DFT results

the second intermediate in the aqueous cleavage of the Ta-O bond of TaO(OH)2-OTaO(OH)2 (a cluster model of Ta2O5) by two HF, 3 further explicit waters, etchant at 1 mol/L, its parts already together, a path on which the metal first binds the new group; at this point: with the bond whole and a new group other than water on the metal / B3LYP-D4/C-PCM / internuclear distance of the scissile Ta–O bond to the leaving group 1.995 Å
gaseous Ta(O)Me⁻, doublet, anion of: methyloxotantalum / ωB97X-D3(BJ) / Ta–O distance 1.733 Å / Ta–C distance 2.194 Å / carbon–tantalum–oxygen angle 116 degrees
first transition state in the aqueous cleavage of the Ta-O bond of TaO(OH)2-OTaO(OH)2 (a cluster model of Ta2O5) by two HF, 3 further explicit waters, etchant at 1 mol/L, its parts already together, a path on which the metal first binds the new group; at this point: Ta-F forms and H transfer / B3LYP-D4/C-PCM / internuclear distance of the scissile Ta–O bond to the leaving group 1.928 Å / imaginary frequency (absolute value) 105 cm^-1 / length of the partially formed Ta-F bond 3.208 Å / angle between the incoming and leaving groups at the reaction center 74 degrees
gaseous TaOF3⁻, doublet, anion of: trifluorooxotantalum / ωB97X-D3(BJ) / Ta–O distance 1.747 Å / shortest centre–ligand Ta–F bond distance 1.938 Å / longest Ta–F distance from the central atom to a ligand 1.970 Å / θ_min(F–Ta–F) 90 degrees / largest F–Ta–F bond angle 146 degrees / smallest fluorine–tantalum–oxygen angle 104 degrees
gaseous Ta(OMe)2⁺, triplet, cation of: dimethoxotantalum / ωB97X-D3(BJ) (remark: a ground state's spin is unsure) / Ta–O interatomic distance (central atom to ligand) 1.819 Å / O–Ta–O valence angle 133 degrees
fifth transition state in the aqueous cleavage of the Ta-O bond of TaO(OH)2-OTaO(OH)2 (a cluster model of Ta2O5) by H2O2 (keeping its O-O bond), 3 further explicit waters, etchant at 1 mol/L, a path on which the metal first binds the new group; at this point: Ta-O breaks / B3LYP-D4/C-PCM / internuclear distance of the scissile Ta–O bond to the leaving group 2.909 Å / imaginary frequency (absolute value) 92 cm^-1
gaseous TaO2Cl⁻, doublet, anion of: chlorodioxotantalum / ωB97X-D3(BJ) / Ta–O interatomic distance (central atom to ligand) 1.762 Å / Ta–Cl distance 2.407 Å / chlorine–tantalum–oxygen angle 118 degrees / O–Ta–O valence angle 112 degrees
intermediate IM2 in the Ta-O bond-breaking reaction of H₂PO₄⁻(aq) with the Ta₂O₅ model cluster TaO(OH)₂-OTaO(OH)₂, 3 further explicit waters, etchant at 1 mol/L, a path on which the metal first binds the new group; at this point: with the bond whole and a new group other than water on the metal / B3LYP-D4/C-PCM / internuclear distance of the scissile Ta–O bond to the leaving group 2.390 Å
the first transition state in the aqueous cleavage of the Ta-O bond of TaO(OH)2-OTaO(OH)2 (a cluster model of Ta2O5) by HF with H3O⁺, 3 further explicit waters, etchant at 1 mol/L, its parts already together, a path on which the metal first binds the new group; at this point: Ta-F forms / B3LYP-D4/C-PCM / internuclear distance of the scissile Ta–O bond to the leaving group 1.881 Å / imaginary frequency (absolute value) 126 cm^-1 / length of the partially formed Ta-F bond 2.912 Å / angle between the incoming and leaving groups at the reaction center 73 degrees
transition state in the aqueous cleavage of the Ta-O bond of TaO(OH)2-OTaO(OH)2 (a cluster model of Ta2O5) by acid hydrolysis with H3O⁺, 6 further explicit waters, etchant at 1 mol/L, hydrolysis; at this point: Ta-O breaks / B3LYP-D4/C-PCM / internuclear distance of the scissile Ta–O bond to the leaving group 3.509 Å / imaginary frequency (absolute value) 52 cm^-1
vapor-phase conversion of Ta(CH₃O)₅ and AlH₃ into TaH(CH₃O)₄ and AlH₂(CH₃O) by exchange of ligands / ωB97X-D3(BJ) / Ta–O interatomic distance for the bond that reacts in the first reactant 1.92 Å / BO_Mayer(Ta–O) of the reacting bond in reactant 1 1.05 / Ta Hirshfeld charge (first reactant) 0.87 e / d(Al–H) of the reacting bond in the second reactant 1.59 Å / Mayer bond order in reactant 2 of the Al–H bond involved in the reaction 0.95 / aluminum partial charge in reactant 2 (Hirshfeld scheme) 0.49 e